rev-vdW-DF2 gives RuCp2 adsorbed on Ru(0001) precovered with 3.8 CO per nm² (1.59 nm² cell) (remark: this method missed its lab check on clean surfaces) an adsorption energy (negative if bound) of -1.45 eV and a change in adsorption energy from the clean surface (positive if weaker) of -0.33 eV.